DFT results

We ran HSE06 hybrid DFT on a C–vacancy defect pair (C_Al–V_O) in alpha-Al2O3 (R-3c) (total spin moment of 0 μB in the +3 charge state and 1 μB in the +2 charge state, with a metastable structure in the +3 charge state) (remark: one charge is never the lowest (negative U)) and found that its mass-weighted displacement ΔQ between the charge states (+3/+2) is 1.82 amu^½ Å and its largest displacement of an atom between the charge states (+3/+2) is 0.28 Å.

We ran HSE06 on r²SCAN geometries on an In atom (bonded to 4 O and 1 H; to 5 O without the defect; 1.92 Å from the defect) at interstitial H (charge -1; as H on metal; nearest metals Ga at 1.7 Å, In at 1.9 Å, In at 2.3 Å, Zn at 3.2 Å and Ga at 3.5 Å) in amorphous In-Ga-Zn oxide (In:Ga:Zn = 3:1:2) (remark: such values missed their lab check, which had only other elements; a learned potential made the glass; usually not the lowest form at this charge) and found that its quadrupole coupling C_Q of ¹¹⁵In is 178 MHz.

When an O atom (bonded to 1 In and 2 Ga; 3.74 Å from the defect) at interstitial H (charge -1; as H on metal; nearest metals Ga at 1.7 Å, In at 1.9 Å, In at 2.4 Å, Ga at 2.9 Å and Ga at 3.4 Å) in amorphous In-Ga oxide (In:Ga = 1:2) is calculated with r2SCAN meta-GGA (remark: not checked against measurements; a learned potential made the glass; usually not the lowest form at this charge; without the cell's charged background, about 0.2 eV higher per unit of positive charge; with the core hole its sign may differ), the initial-state O 1s binding-energy shift (relative to its element's mean in the defect-free film) is -0.26 eV and the initial-state O 1s binding-energy shift (relative to the same atom without the defect) is -0.13 eV.

We ran PBE0-D3(BJ)//ωB97X-D3(BJ) on the reactant complex of the gas-phase ligand exchange HfCl4 + In(CH3)3 → Hf(CH3)Cl3 + In(CH3)2Cl (singlet) (remark: not checked against measurements) and found that its enthalpy at 298 K relative to the separated reactants is -31.0 kJ/mol.

When a Zn atom (bonded to 4 O; 2.39 Å from the defect) at interstitial H (charge -1; as H on metal; nearest metals Zn at 1.6 Å, In at 2.0 Å, Zn at 2.4 Å, Zn at 2.7 Å and Zn at 3.1 Å) in amorphous indium zinc oxide with an atomic In:Zn ratio of 1:1 is calculated with LAK on r²SCAN geometries (remark: such values missed their lab check; a learned potential made the glass; usually not the lowest form at this charge; includes a lasting rearrangement of the glass), the quadrupole coupling C_Q of ⁶⁷Zn is -22.0 MHz.

When a C atom (in C5H4F3O2, which has no bond to the surface; bonded to 3 H and C) of reacted trifluoroacetylacetone (enol) (split into C5H4F3O2 (with no bond to the surface) and H (on N)) on β-Si3N4(0001) with 6.0 NH2 and 6.0 NH per nm² (coverage 0.67 per nm²) is calculated with r²SCAN+rVV10 (remark: other products may be lower), the bond length C-H is 1.09 Å, the bond length C-C is 1.51 Å and the height above the adsorbate-free surface's top heavy atom is 3.9 Å.

We ran HISS on an O vacancy near the interface of HfO2/SiO2 on Si(001) (0.9 Å into the amorphous HfO2 from interface 3, the second interface of SiO2 with HfO2, at a site bonded to 2 Hf + 1 Si, Fermi level at the VBM of Si, against O2 molecules) (remark: one site in one model; not checked against measurements) and found that its formation energy (charge +1) is 6.51 eV and its formation energy (charge 0) is 6.47 eV.

When (Nd, Al) co-substituted perovskite BaTiO3 (2 Nd on Ba sites and 2 Al on Ti sites per 8 formula units) (one special quasirandom structure, relaxed to σ = 0, space group Cm, pseudocubic a ≤ b ≤ c, single-domain, T = 0 K, constant strain) is calculated with r²SCAN+rVV10 with PBEsol's Born charges and ε∞ (remark: this method missed its lab check; the cell is polar, so this may be a frozen ferroelectric's response), the lowest principal static permittivity is 53.2, the middle principal static permittivity is 76.9 and the highest principal static permittivity is 240.

When the inward F diffusion step at the TiSi(210) surface terminated by Si and Ti (axes b < c < a, 1.0 F atoms/nm², from its most stable site on the surface to that up to 2.15 Å deep) is calculated with rev-vdW-DF2 (remark: not checked against measurements), the overall barrier (without zero-point energy) is 3.11 eV, the zero-point correction to the barrier is 0 eV and the rate prefactor (300 °C) is 1.2e+12 s⁻¹.

When Ga-site Re in beta-Ga2O3 (C2/m) (Ga site type: 6 × O at mean 2.00 Å, spin polarization 2 μB at q = +2 and 3 μB at q = +1) is calculated with r2SCAN meta-GGA (remark: such barriers missed their lab check, and real ones can be far lower), the Marcus capture barrier (electron capture at charge +2) is 0.27 eV.

When Sn on Hf's site next to W on Hf's site in monoclinic HfO2 (P21/c) (in its lowest form at each charge) is calculated with DD-r²SCAN (remark: not checked against measurements), the relaxation volume (charge +1, Fermi level at the valence band top) is -4.4 Å³ and the relaxation volume (charge +1, Fermi level at the conduction band bottom) is -3.1 Å³.

When antipolar orthorhombic Pbca HfO2 with an erbium cation fraction of 6.25% and a compensating oxygen-vacancy concentration of 1.56% of O sites (coherent with the (111) plane of the polar phase at -2% biaxial strain, in its own most stable orientation, one SQS supercell (Hf30Er2O63)) is calculated with HSE06 on r²SCAN+rVV10 geometries (remark: not checked against measurements), the energy relative to the polar Pca21 film is -11.5 meV per formula unit.